SrMg2Ag9 (space group C2/m, No. 12), In_{Ag} (site 1 of 3), 1-in-27 replacement by SG4 (remark: doubtful: it includes the strain energy of another functional's geometry) -> ΔE_sub -0.20 eV
Ta4FeCu (space group P4/mcc), Cr substituting for Fe, 1 in 4 by MS-B86bl (remark: doubtful: it includes the strain energy of another functional's geometry) -> ΔE_sub 0.91 eV
magnesium aluminate spinel (space group Fd-3m, No. 227), In_{Al}, 1-in-16 replacement by HSE06 (remark: doubtful: it includes the strain energy of another functional's geometry) -> ΔE_sub 4.79 eV
Sr2Ag3Zn (space group Fmmm, No. 69), Na_{Sr} (next to 8 Ag and 4 Zn), 1-in-12 replacement by PBEsol -> ΔE_sub 1.10 eV